Task: estimate the r2SCAN+rVV10 result for EtCOOH adsorbed on bare monoclinic WO3(001) (molecularly adsorbed at 0.92 per nm²).
Answer: adsorption energy (negative if bound) -1.52 eV

Task: estimate the vdW-DF2 result for CpH adsorbed on bare NiAl(110) (coverage 1.08 per nm², intact) (remark: the same calculation in r2SCAN+rVV10 missed its lab check).
Answer: adsorption energy (negative if bound) -0.39 eV

Q: What does r2SCAN+rVV10 give for Al(acac)3 precursor on hydroxylated α-Al2O3(0001) (bridging OH density 15.3 per nm²) (molecularly adsorbed at 0.73 per nm²) (remark: not checked against measurements)?
A: The adsorption energy (negative if bound) is -1.01 eV.

Q: What does rev-vdW-DF2//r2SCAN+rVV10 give for CO on the bare (111) surface of bixbyite Y2O3 (molecularly adsorbed at 0.52 per nm²)?
A: The adsorption energy (negative if bound) is -0.45 eV.

Task: estimate the RPBE-D3//r2SCAN+rVV10 result for amorphous HfO2 bearing 6.7 OH per nm², with adsorbed Br2 (molecularly adsorbed at 0.84 per nm²) (remark: not checked against measurements; one small patch, and a learned potential made the glass).
Answer: adsorption energy (negative if bound) -0.68 eV

Task: estimate the ωB97M-V//r2SCAN+rVV10 result for NH3 adsorbed on bare tetragonal SrTiO3(001) with SrO termination (molecularly adsorbed at 0.83 per nm²) (remark: the real surface's reconstruction is left out).
Answer: adsorption energy (negative if bound) -0.70 eV

Q: What does HSE06-D3//r2SCAN+rVV10 give for SiMe3(NMe2) adsorbed on α-cristobalite SiO2(101) with 2.4 OSiMe3 and 2.4 OH per nm² (molecularly adsorbed at 0.61 per nm²) (remark: not checked against measurements; one of several forms of this termination)?
A: The adsorption energy (negative if bound) is -0.58 eV.

Task: estimate the HSE06-D3//r2SCAN+rVV10 result for HfCl4 on an AlN(0001) slab with NH2 on three out of four top Al atoms and NH3 on the others (molecularly adsorbed at 1.00 per nm²) (remark: not checked against measurements; the slab has an unscreened polarization field).
Answer: adsorption energy (negative if bound) -1.94 eV

Task: estimate the RPBE-D3//r2SCAN+rVV10 result for NH3 on CH3-terminated Si(111), all top-layer Si dangling bonds capped by CH3 (molecularly adsorbed at 0.87 per nm²) (remark: not checked against measurements).
Answer: adsorption energy (negative if bound) -0.13 eV

Task: estimate the vdW-DF2 result for BMe3 adsorbed on bare Rh(111) (molecularly adsorbed at 1.01 per nm²) (remark: the same calculation in r2SCAN+rVV10 missed its lab check).
Answer: adsorption energy (negative if bound) -0.39 eV

Task: estimate the r2SCAN+rVV10//rev-vdW-DF2 result for SiCl3OH(ads) on hex. MoSi2(10-11) (Si-term.) (remark: the same calculation in rev-vdW-DF2 missed its lab check).
Answer: adsorption energy E_ads (negative = bound) -0.57 eV and E_f (vs. H2O(g), SiH4(g), HCl(g), H2(g)) -4.05 eV

Task: estimate the rev-vdW-DF2 result for cyclo[CH(SiH3)CHCHCHCH] adsorbed on Si-terminated C54-TiSi2(111) (remark: this method missed its lab check; some starts fell apart, so it may be short-lived).
Answer: adsorption energy E_ads (negative = bound) -0.65 eV and formation energy E_f with respect to gaseous SiH4, CH4 and H2 5.35 eV